Formula  Space group  Case  Method  Closest O-Ru contact [Å]
ruthenium metal (Ru)  P6_3/mmc  Mn_Ru-O_i pair, 96-site supercell, pair separation 2.81 Å, 3 common host neighbors, O coordinated by 4 Ru  r²SCAN  1.88